According to DFT (PBEsol), the magnesium aluminum antimonide Mg4AlSb (space group R-3m, no. 166) has a unit cell dimension a of 4.688 angstrom and a c-axis lattice parameter of 23.65 angstrom.

At the DFT (PBEsol) level, Hf4Nb2CN5 (space group P-3m1) shows a unit cell dimension a of 3.081 angstrom and a c-axis lattice parameter of 16.29 angstrom.

At the DFT (PBEsol) level, substitutional tin on the indium site (Sn_In) in magnesium indium sulfide (space group I41/amd, no. 141) (substituted fraction x = 1/8) shows a unit cell dimension a of 7.620 angstrom, a c-axis lattice parameter of 10.78 angstrom, an average bond length at the dopant site (6 nearest neighbors) of 2.672 angstrom and a ΔV_atom/V_atom of 0.569 %.

According to DFT (PBE), SnCa2PCl3 (space group P4/mmm, no. 123) has a unit cell dimension a of 5.798 angstrom and a c-axis lattice parameter of 5.710 angstrom.

At the DFT (PBE) level, substitutional carbon on the nitrogen site (C_N) (next to 4 Nb and 2 Ti) in titanium niobium nitride TiNbN2 (space group Pmm2, no. 25) (with 25% carbon) shows a unit cell dimension a of 2.792 angstrom, a unit cell dimension b of 2.963 angstrom, a c-axis lattice parameter of 5.124 angstrom, an average bond length at the dopant site (6 nearest neighbors) of 2.216 angstrom and a ΔV_atom/V_atom of 1.956 %.

At the rev-vdW-DF2 level, boron nitride (space group P3m1, no. 156) (at a (0001) biaxial strain of +1%) shows a unit cell dimension a of 2.536 angstrom and a c-axis lattice parameter of 6.479 angstrom.

At the DFT (PBEsol) level, substitutional sulfur on the arsenic site (S_As) in Ga2NAs (space group R3m, no. 160) (substituted fraction x = 1/7) shows a unit cell dimension a of 3.584 angstrom, a c-axis lattice parameter of 17.89 angstrom, an average bond length at the dopant site (4 nearest neighbors) of 2.356 angstrom and a ΔV_atom/V_atom of -0.338 %.

According to DFT (PBEsol), V substituting for Ta in TaNbN2 (space group P-6m2) (11.1% V) has a unit cell dimension a of 2.943 angstrom, a c-axis lattice parameter of 5.513 angstrom, an average bond length at the dopant site (6 nearest neighbors) of 2.155 angstrom and a ΔV_atom/V_atom of -1.002 %.

At the DFT (r2SCAN) level, the tantalum molybdenum nitride TaMoN2 (space group P63/mmc, no. 194) shows a unit cell dimension a of 2.899 angstrom and a c-axis lattice parameter of 11.48 angstrom.

At the DFT (PBE) level, PtPdGeSi (space group Pmc21) shows a unit cell dimension a of 3.632 angstrom, a unit cell dimension b of 6.162 angstrom, a c-axis lattice parameter of 5.730 angstrom, a ρ of 10.42 g/cm^3, an average distance from each atom to its closest neighbor of 2.457 angstrom and a shortest interatomic distance of 2.402 angstrom.

According to DFT (PBEsol), ordered Cd0.5Zn0.5O (space group P4/mmm, no. 123) has a unit cell dimension a of 3.193 angstrom and a c-axis lattice parameter of 4.502 angstrom.

According to rVV10, the tin platinum selenide SnPtSe4 (space group P-3m1, no. 164) has a unit cell dimension a of 3.883 angstrom and a c-axis lattice parameter of 11.12 angstrom.